DFT results

When TaPtAl (#216) (at T = 600 K) is calculated with r2SCAN, the upper cut-off frequency enclosing 50% of the integrated spectral thermal conductivity κ(ω) is 78 cm-1 and the upper cut-off frequency enclosing 90% of the integrated spectral thermal conductivity κ(ω) is 119 cm-1.
When Ca5SnSe6 (C2/m) (at 300 K) is calculated with r2SCAN+rVV10, the upper cut-off frequency enclosing 50% of the integrated spectral thermal conductivity κ(ω) is 48 cm-1 and the upper cut-off frequency enclosing 90% of the integrated spectral thermal conductivity κ(ω) is 132 cm-1.
We ran r2SCAN on Ti₆Ge₅ (#72) (at T = 300 K) and found that its upper cut-off frequency enclosing 50% of the integrated spectral thermal conductivity κ(ω) is 77 cm-1 and its upper cut-off frequency enclosing 90% of the integrated spectral thermal conductivity κ(ω) is 192 cm-1.
We ran r2SCAN+U on CoCO₃ (#62) (at T = 300 K) and found that its upper cut-off frequency enclosing 50% of the integrated spectral thermal conductivity κ(ω) is 88 cm-1 and its upper cut-off frequency enclosing 90% of the integrated spectral thermal conductivity κ(ω) is 199 cm-1.
We ran r2SCAN on CaMg₅As₄ (#164) (at T = 600 K) and found that its upper cut-off frequency enclosing 50% of the integrated spectral thermal conductivity κ(ω) is 67 cm-1 and its upper cut-off frequency enclosing 90% of the integrated spectral thermal conductivity κ(ω) is 174 cm-1.
When Be3Mn4Ge3O12S (P-43n) (at 600 K) is calculated with r2SCAN+U, the upper cut-off frequency enclosing 50% of the integrated spectral thermal conductivity κ(ω) is 49 cm-1 and the upper cut-off frequency enclosing 90% of the integrated spectral thermal conductivity κ(ω) is 104 cm-1.
When Ba3AlO4 (Pnma) (at 300 K) is calculated with r2SCAN, the upper cut-off frequency enclosing 50% of the integrated spectral thermal conductivity κ(ω) is 38 cm-1 and the upper cut-off frequency enclosing 90% of the integrated spectral thermal conductivity κ(ω) is 117 cm-1.
We ran r2SCAN on MgSn₂O₅ (#63) (at T = 300 K) and found that its upper cut-off frequency enclosing 50% of the integrated spectral thermal conductivity κ(ω) is 56 cm-1 and its upper cut-off frequency enclosing 90% of the integrated spectral thermal conductivity κ(ω) is 173 cm-1.
When LaMnO₄ (#14) (at T = 600 K) is calculated with r2SCAN+U, the upper cut-off frequency enclosing 50% of the integrated spectral thermal conductivity κ(ω) is 53 cm-1 and the upper cut-off frequency enclosing 90% of the integrated spectral thermal conductivity κ(ω) is 289 cm-1.
We ran r2SCAN on GaCr₄Se₈ (#216) (at T = 600 K) and found that its upper cut-off frequency enclosing 50% of the integrated spectral thermal conductivity κ(ω) is 40 cm-1 and its upper cut-off frequency enclosing 90% of the integrated spectral thermal conductivity κ(ω) is 87 cm-1.
When delafossite AgAlO2 (R-3m) (at 600 K) is calculated with r2SCAN, the upper cut-off frequency enclosing 50% of the integrated spectral thermal conductivity κ(ω) is 137 cm-1 and the upper cut-off frequency enclosing 90% of the integrated spectral thermal conductivity κ(ω) is 409 cm-1.
We ran r2SCAN on CuF3 (P6322) (at 600 K) and found that its upper cut-off frequency enclosing 50% of the integrated spectral thermal conductivity κ(ω) is 94 cm-1 and its upper cut-off frequency enclosing 90% of the integrated spectral thermal conductivity κ(ω) is 217 cm-1.